{"formula": "GaF₃(01-12) at its fivefold site", "case": "ligand transfer F* + NbCl5 → Cl* + NbFCl4, which hands Cl to a top Ga atom (originally bonded to 5 F), 2.01 nm² surface cell", "xc": "r2SCAN+rVV10", "remark": "this method missed its lab check on barriers; a lower path may exist; no saddle was found; the ligand ends on another atom", "reaction barrier with respect to the adsorbed reactant [eV]": 1.35}
{"formula": "stepped Mo(321) slab with one Rh-for-Mo substitution in its topmost atomic plane", "xc": "RPBE on rescaled rev-vdW-DF2 geometries", "remark": "the same calculation in rev-vdW-DF2 missed its lab check on pure metals", "substitution energy of Rh for Mo relative to bulk Rh and bulk Mo [eV]": -0.76, "ΔE_seg (this site minus the equivalent site at 4.0 Å depth) [eV]": -1.22}
{"formula": "beta-Si₃N₄", "case": "complex formed by a H interstitial defect and a Si-site vacancy, net magnetization 1 μB (q = 0), 0 μB (q = -1)", "xc": "DD-r2SCAN", "remark": "such barriers missed their lab check, and real ones can be far lower", "Marcus barrier for hole capture in charge state -1 [eV]": 0.16}
{"formula": "amorphous In-Zn-O with In:Zn = 1:2", "case": "O atom (bonded to 2 In and 2 Zn; 2.99 Å from the defect) at interstitial H (charge -1; as H on metal; nearest metals Zn at 1.6 Å, Zn at 1.8 Å, Zn at 2.5 Å, In at 2.9 Å and Zn at 3.3 Å)", "xc": "r²SCAN", "remark": "not checked against measurements; a learned potential made the glass; usually not the lowest form at this charge; without the cell's charged background, about 0.2 eV higher per unit of positive charge; with the core hole its sign may differ", "ΔE_B(O 1s, initial state) with respect to the pristine-film O average [eV]": -0.07, "initial-state ΔBE(O 1s) vs. the same atom without the defect [eV]": -0.01}
{"formula": "OH-terminated amorphous Ta₂O₅ (4.7 OH nm⁻²)", "case": "Al atom (in AlCl; bonded to Cl, and to 3 O of the surface) of the adsorbed product of the step O-H* + O-AlMeCl* → (O)2AlCl* + CH4 (earlier: AlMe2Cl monomer binds at O-H and loses Me as CH4), θ = 0.79 nm⁻²", "xc": "r2SCAN ΔSCF on r2SCAN+rVV10 geometries", "remark": "its lab check passed, but had no case like this; one small patch, and a learned potential made the glass; the surface is metastable, as it has a lower form; its calibration, in a metal, may not carry over; the product may have lower forms", "Al 2p3/2 core-level binding energy (CLBE, from the surface's pre-adsorption vacuum level, aligned to one measured peak) [eV]": 79.26}
{"formula": "reaction Rh(cod)(Cp)* → Rh(cyclo[CH2CH2CHCHCH2CHCHCH])(Cp)* + H* on Rh(111) precovered with 7.6 CO per nm²", "case": "1.57 nm² cell, cod: 1,5-cyclooctadiene", "xc": "optB88-vdW//rev-vdW-DF2", "remark": "the same calculation in rev-vdW-DF2 missed its lab check on clean surfaces' barriers; the barrier may be too high, as the path starts above the reactants' lowest state; any barrier to entering the layer is left out", "apparent activation energy relative to the gas-phase reactant [eV]": -1.55}
{"formula": "wurtzite GaN", "sg": "P63mc", "case": "Fe on Ga's site next to interstitial N, charge -1, spin 3/2, about Cs symmetry, nucleus: Ga with 4 N at 1.89 to 1.96 Å, 3.19 Å from the atom with the most spin, mean of 2 alike", "xc": "PBEsol on HSE06 geometries", "C_Q(⁶⁹Ga) [MHz]": -13.2, "net spin within the atom's Voronoi cell [electrons]": 0.009}
{"formula": "interstitial O near the interface of amorphous HfO2 on amorphous In2O3", "case": "6.8 Å into the amorphous In2O3 from interface 1, bonded to 1 In + 2 O at charge +2, bonded to 4 In at charge -2", "xc": "HISS", "remark": "one site in one model; the glass itself may hold the carrier; includes a wider rearrangement of the stack; the defect moves or rebonds away from this site; its depth differs with its charge; the same calculation in HSE06 missed its lab check", "(0/-2) charge transition level above the a-In₂O₃ VBM [eV]": 2.67}
{"formula": "α-cristobalite SiO2(101) with 4.9 single silanols per nm²", "case": "band of the Si-O stretch of O bonded to Hf and Si (mixed with the Hf-O stretch of O bonded to Hf and Si; one mode per cell) at the reacting site after the step O-HfCl3* + H2Se → O-HfCl2(SeH)* + HCl (earlier: HfCl4 binds at O-H and loses Cl as HCl), 1.6 nm² cell", "xc": "HSE06-D3(BJ)", "remark": "the product may have lower forms", "mean length of the bonds involved in the stretch [Å]": 1.615}
{"formula": "oxidation of the Si-Si linkage in Si(SiH₃)(OH)₂-SiH₃ (a molecular model of silicon) in aqueous media with H₂O₂ as the oxidant", "case": "1 M etchant, +2 explicit H2O, multi-step oxidation", "xc": "LC-ωPBE-D3(BJ)/SMD//B3LYP-D4", "remark": "this method missed its lab check; the change with temperature is unreliable", "log10(k_Eyring/s⁻¹) per bond at 80 °C with 1 mol/L etchant": -3.6}
{"formula": "Ni₂Si", "sg": "Pnma", "case": "Clᵢ migration, transport along [001], the axis of lowest mobility", "xc": "r2SCAN+rVV10 + harmonic transition-state theory on rescaled r2SCAN geometries and vibrations", "remark": "not checked against measurements; the small cell strains the interstitial, raising its energy; the small cell strains the saddle, raising its energy; an unconverged hop may be higher; most of the impurity would be trapped at vacancies, so a measured diffusivity would be lower", "log₁₀ D (D in m²/s) at 100 °C": -18.0, "log₁₀ D (D in m²/s) at 400 °C": -13.0, "log₁₀ D (D in m²/s) at 800 °C": -10.7, "apparent activation energy of the diffusion coefficient at 400 °C [eV]": 0.83, "common logarithm of the diffusion frequency factor D₀ in m²/s at 400 °C": -6.8}
{"formula": "dissociation of adsorbed PFO into adsorbed PF and O on Pt(111)", "xc": "harmonic transition-state theory on optB88-vdW//rev-vdW-DF2", "remark": "the same calculation in rev-vdW-DF2 missed its lab check on barriers", "log10(k_f/s⁻¹) at 200 °C": -7.9, "log10(k_f/s⁻¹) at 300 °C": -4.3, "log10(k_f/s⁻¹) at 400 °C": -1.7, "log10 of the site-normalized backward rate constant in s⁻¹ at unit coverages, 300 °C": 2.5}